Simulation summary

Q: What does r2SCAN+rVV10 give for K3P11 (space group Pbcn)?
A: The elastic constant (C11) is 28.8 GPa, the elastic constant (C12) is 16.9 GPa, the elastic constant (C13) is 6.4 GPa, the elastic constant (C22) is 25.3 GPa, the elastic constant (C23) is 14.3 GPa and the elastic constant (C33) is 20.5 GPa.

Task: estimate the r2SCAN result for ScAl3 (scandium trialuminide) (space group R-3m).
Answer: elastic constant (C11) 165 GPa, elastic constant (C12) 44.9 GPa, elastic constant (C13) 54.0 GPa, elastic constant (C33) 189 GPa, elastic constant (C44) 82.9 GPa and elastic constant (C14) -3.6 GPa

Task: estimate the r2SCAN+rVV10 result for Ba2As2Se5 (space group P21).
Answer: elastic constant (C11) 46.7 GPa, elastic constant (C12) 20.1 GPa, elastic constant (C13) 25.4 GPa, elastic constant (C22) 52.3 GPa, elastic constant (C23) 18.5 GPa and elastic constant (C33) 41.6 GPa

Task: estimate the r2SCAN result for V4O5(AsO4)2 (space group P1).
Answer: elastic constant (C24) 14.7 GPa, elastic constant (C25) -7.1 GPa, elastic constant (C26) -16.3 GPa, elastic constant (C34) 13.0 GPa, elastic constant (C35) -10.1 GPa and elastic constant (C36) 3.4 GPa

Task: estimate the r2SCAN result for V10Ge6C (space group P-31m).
Answer: elastic constant (C11) 341 GPa, elastic constant (C12) 104 GPa, elastic constant (C13) 80.5 GPa, elastic constant (C33) 328 GPa, elastic constant (C44) 118 GPa and elastic constant (C15) 12.1 GPa

Task: estimate the r2SCAN result for Nb6C3N (space group R3).
Answer: elastic constant (C15) -1.6 GPa

Q: What does r2SCAN give for CrCo6Al5 (space group Cmmm)?
A: The elastic constant (C11) is 368 GPa, the elastic constant (C12) is 51.0 GPa, the elastic constant (C13) is 128 GPa, the elastic constant (C22) is 373 GPa, the elastic constant (C23) is 123 GPa and the elastic constant (C33) is 335 GPa.

Q: What does r2SCAN give for TiPd2Au4 (space group C2/m)?
A: The elastic constant (C44) is 71.1 GPa, the elastic constant (C55) is 44.5 GPa, the elastic constant (C66) is 80.6 GPa, the elastic constant (C15) is -5.4 GPa, the elastic constant (C25) is -0.2 GPa and the elastic constant (C35) is 7.1 GPa.